unsupported 6-cation-layer (100) slab cleaved from ferroelectric o-HfO<sub>2</sub> (Pca21), polar c direction, nothing adsorbed, each 51 Å² 1×2 cell with 1 O vacancy and 2 Al in place of Hf, Al in the top cation plane; r2SCAN+rVV10 (remark: not checked against measurements; the doped film is only metastable); average effective coordination number of Al: 4.3; average length of the bonds formed by aluminum: 1.820 Å; mean net atomic charge of Al from Bader analysis: 2.49 e; Al–Al nearest-neighbour separation: 3.56 Å; separation of the closest Al–V_O pair: 2.53 Å; average bond vector change in regions remote from the dopants: 0.01 Å